Simulation summary

p(2×2)-reconstructed clean Si(100) with buckled dimers, one impact of a neutral 75 eV Ar atom, incident along the normal, on a line that passes 1.79 Å from Si at the top and 0.84 Å from Si 1.4 Å below the top, slab at 0 K, depths below the host's highest atom, negative above it | r2SCAN molecular dynamics (remark: one trajectory, not a mean) | distance of the incident particle from the nearest target atom 0.7 fs into the simulation: 3.77 angstrom | distance of the incident particle from the nearest target atom 4.1 fs into the simulation: 3.21 angstrom | distance of the incident particle from the nearest target atom 7.5 fs into the simulation: 2.70 angstrom | distance of the incident particle from the nearest target atom 11 fs into the simulation: 2.27 angstrom | distance of the incident particle from the nearest target atom 14.4 fs into the simulation: 1.98 angstrom | distance of the incident particle from the nearest target atom 18 fs into the simulation: 1.77 angstrom
bixbyite diindium trioxide (Ia-3, no. 206), substitutional N impurity at the O site, net spin 1 μB at charge +2 and 0 μB at charge +1 | DD-r2SCAN (remark: one charge is never the lowest (negative U); such barriers missed their lab check, and real ones can be far lower) | ΔEb for electron capture, q = +2 (classical, from potential energy curves along the configuration coordinate): 0.00 eV | Marcus barrier for conduction-band electron capture by the +2 charge state: 0.00 eV